According to PBEsol, In3Ga2Sb5 (space group R3m) (+1.5% (0001) biaxial strain, out-of-plane dimension fixed) has an avg. NN distance rNN of 2.743 Å, a shortest In–neighbor distance in the first coordination shell of 2.814 Å and a distance from indium to the furthest atom in its first coordination sphere of 2.839 Å.
At the PBEsol level, Ti2TaCo6Al3 (space group Pmm2) (+1.5% (001) biaxial strain, out-of-plane dimension fixed) shows an avg. NN distance rNN of 2.485 Å, a shortest Ta–neighbor distance in the first coordination shell of 2.538 Å and a distance from tantalum to the furthest atom in its first coordination sphere of 2.800 Å.
At the PBEsol level, TaNb2N3 (space group P-6m2) (+2.25% (0001) biaxial strain, out-of-plane dimension fixed) shows an avg. NN distance rNN of 2.242 Å, a shortest Ta–neighbor distance in the first coordination shell of 2.241 Å and a distance from tantalum to the furthest atom in its first coordination sphere of 2.241 Å.
At the PBEsol level, La2PdCuSb4 (space group P-4m2) (shear strain of +4.5% between the [110] and [001] directions) shows an avg. NN distance rNN of 2.887 Å, a shortest Pd–neighbor distance in the first coordination shell of 2.660 Å and a distance from palladium to the furthest atom in its first coordination sphere of 2.672 Å.
At the PBE level, CdCuAl4O8 (space group F-43m) (+2% (001) biaxial strain, out-of-plane dimension fixed) shows an avg. NN distance rNN of 1.972 Å, a shortest Cu–neighbor distance in the first coordination shell of 2.061 Å and a distance from copper to the furthest atom in its first coordination sphere of 2.061 Å.
According to PBEsol, Ti2SiGe (space group P2_1/m) (+1% (001) biaxial strain, out-of-plane dimension fixed) has an avg. NN distance rNN of 2.521 Å, a shortest Si–neighbor distance in the first coordination shell of 2.411 Å and a distance from silicon to the furthest atom in its first coordination sphere of 2.846 Å.
According to PBE, CoCuInSb (space group Pmn2_1) (+2.4% (001) biaxial strain, out-of-plane dimension fixed) has an avg. NN distance rNN of 2.591 Å, a shortest Sb–neighbor distance in the first coordination shell of 2.608 Å and a distance from antimony to the furthest atom in its first coordination sphere of 2.781 Å.
According to PBE, Ag3Cu3Sn2 (space group Pm) (+2% uniaxial strain along [001], other dimensions held) has an avg. NN distance rNN of 2.806 Å, a shortest Ag–neighbor distance in the first coordination shell of 2.753 Å and a distance from silver to the furthest atom in its first coordination sphere of 3.143 Å.
At the PBE+D3(BJ) level, Sb2SSeTe (space group R3m) (+1.5% (0001) biaxial strain, out-of-plane dimension fixed) shows an avg. NN distance rNN of 2.874 Å, a shortest S–neighbor distance in the first coordination shell of 2.728 Å and a distance from sulfur to the furthest atom in its first coordination sphere of 2.728 Å.
At the rev-vdW-DF2 level, a freestanding sheet of Ge4SSeTe2 (biaxially strained in plane by +1.6%) shows an avg. NN distance rNN of 2.608 Å, a thickness between the outermost atoms of 8.560 Å, a shortest Te–neighbor distance in the first coordination shell of 2.759 Å and a distance from tellurium to the furthest atom in its first coordination sphere of 2.832 Å.
According to PBE+D3(BJ), NaAlNBr (space group R3m) (lattice parameters set to CuAlNBr values) has an avg. NN distance rNN of 1.986 Å and an average distance from the Na site to its 3 nearest neighbors of 2.088 Å.
At the PBEsol level, Mg4ZnO5 (space group R-3m) (under uniaxial strain of -1.5% in the [0001] direction, other dimensions fixed) shows an avg. NN distance rNN of 2.095 Å, a shortest O–neighbor distance in the first coordination shell of 2.083 Å and a distance from oxygen to the furthest atom in its first coordination sphere of 2.125 Å.
At the PBE level, Ni3Cu5 (space group P2/m) (+1.5% (010) biaxial strain, out-of-plane dimension fixed) shows an avg. NN distance rNN of 2.529 Å, a shortest Ni–neighbor distance in the first coordination shell of 2.529 Å and a distance from nickel to the furthest atom in its first coordination sphere of 2.595 Å.
According to PBEsol, a freestanding sheet of cadmium chloride (biaxially strained in plane by -0.8%) has an avg. NN distance rNN of 2.625 Å, a thickness between the outermost atoms of 2.909 Å, a shortest Cl–neighbor distance in the first coordination shell of 2.625 Å and a distance from chlorine to the furthest atom in its first coordination sphere of 2.625 Å.
At the PBE level, a freestanding sheet of GeBiInTe4 (biaxially strained in plane by -1%) shows an avg. NN distance rNN of 2.985 Å, a thickness between the outermost atoms of 10.85 Å, a shortest Ge–neighbor distance in the first coordination shell of 2.999 Å and a distance from germanium to the furthest atom in its first coordination sphere of 2.999 Å.
At the PBE level, strontium indium sulfide (space group Cccm) (shear strain of +4.5% between the [010] and [100] directions) shows an avg. NN distance rNN of 2.565 Å, a shortest S–neighbor distance in the first coordination shell of 2.452 Å and a distance from sulfur to the furthest atom in its first coordination sphere of 2.582 Å.
At the PBEsol level, Cu2ZnGeTe4 (space group I-42m) (+3% uniaxial strain along [001], other dimensions held) shows an avg. NN distance rNN of 2.582 Å, a shortest Te–neighbor distance in the first coordination shell of 2.552 Å and a distance from tellurium to the furthest atom in its first coordination sphere of 2.672 Å.
According to PBEsol, MnRh2Sn (space group Fm-3m) (lattice parameters set to MnRh2Ge values) has an avg. NN distance rNN of 2.595 Å and an average distance from the Sn site to its 8 nearest neighbors of 2.595 Å.
According to PBEsol, silica (space group Ima2) (-3.6% (001) biaxial strain, out-of-plane dimension fixed) has an avg. NN distance rNN of 1.611 Å, a shortest O–neighbor distance in the first coordination shell of 1.602 Å and a distance from oxygen to the furthest atom in its first coordination sphere of 1.626 Å.
According to PBE, zinc-blende AlP (space group F-43m) (+1.6% biaxial strain in the (110) plane, other dimensions held) has an avg. NN distance rNN of 2.403 Å, a shortest Al–neighbor distance in the first coordination shell of 2.403 Å and a distance from aluminum to the furthest atom in its first coordination sphere of 2.416 Å.
At the PBE level, potassium tetrafluoroaluminate (space group I-4m2) (shear strain of +1.5% between the [100] and [001] directions) shows an avg. NN distance rNN of 1.889 Å, a shortest F–neighbor distance in the first coordination shell of 1.704 Å and a distance from fluorine to the furthest atom in its first coordination sphere of 1.705 Å.
At the r2SCAN level, La2In (space group P6_3/mmc) (+3% (0001) biaxial strain, out-of-plane dimension fixed) shows an avg. NN distance rNN of 3.429 Å, a shortest In–neighbor distance in the first coordination shell of 3.352 Å and a distance from indium to the furthest atom in its first coordination sphere of 3.801 Å.
According to PBE+D3(BJ), YNbSe4 (space group P-6m2) (on the lattice of BiNbSe4) has an avg. NN distance rNN of 2.725 Å and an average distance from the Y site to its 6 nearest neighbors of 2.819 Å.
At the LDA level, HfGeO4 (space group Cmmm) (+3% biaxial strain in the (001) plane, other dimensions held) shows an avg. NN distance rNN of 1.966 Å, a shortest O–neighbor distance in the first coordination shell of 1.945 Å and a distance from oxygen to the furthest atom in its first coordination sphere of 2.142 Å.
At the PBE+D3(BJ) level, SnReSSe3 (space group P3m1) (-3% biaxial strain in the (0001) plane, other dimensions held) shows an avg. NN distance rNN of 2.577 Å, a shortest S–neighbor distance in the first coordination shell of 2.403 Å and a distance from sulfur to the furthest atom in its first coordination sphere of 2.403 Å.
According to r2SCAN, Sr2ZrRuO6 (space group I4/m) (+3.6% (001) biaxial strain, out-of-plane dimension fixed) has an avg. NN distance rNN of 2.172 Å, a shortest O–neighbor distance in the first coordination shell of 1.982 Å and a distance from oxygen to the furthest atom in its first coordination sphere of 2.128 Å.
At the PBEsol level, Ti4Co7Si6 (space group Im-3m) (lattice parameters set to Ti4Co7Ge6 values) shows an avg. NN distance rNN of 2.422 Å and an average distance from the Si site to its 5 nearest neighbors of 2.353 Å.
According to PBE+D3(BJ), Ge4S5Te3 (space group Pm) (on the lattice of Hf4S5Te3) has an avg. NN distance rNN of 2.529 Å and an average distance from the Ge site to its first coordination shell of 2.506 Å.
At the PBE level, a sheet of InSbSeTe2 (+1% biaxial strain in its plane) shows an avg. NN distance rNN of 2.958 Å, a thickness between the outermost atoms of 6.757 Å, a shortest Sb–neighbor distance in the first coordination shell of 3.000 Å and a distance from antimony to the furthest atom in its first coordination sphere of 3.036 Å.
At the PBEsol level, CoPtGeSi (space group Pmn2_1) (lattice parameters set to CoNiGeSi values) shows an avg. NN distance rNN of 2.265 Å and an average distance from the Pt site to its 10 nearest neighbors of 2.516 Å.
At the r2SCAN level, A15 Nb3Pt (space group Pm-3n) (+2% (001) biaxial strain, out-of-plane dimension fixed) shows an avg. NN distance rNN of 2.686 Å, a shortest Pt–neighbor distance in the first coordination shell of 2.902 Å and a distance from platinum to the furthest atom in its first coordination sphere of 2.945 Å.
At the PBEsol level, Cd7ZnS8 (space group P3m1) (+1.6% (11-20) biaxial strain, out-of-plane dimension fixed) shows an avg. NN distance rNN of 2.504 Å, a shortest S–neighbor distance in the first coordination shell of 2.347 Å and a distance from sulfur to the furthest atom in its first coordination sphere of 2.555 Å.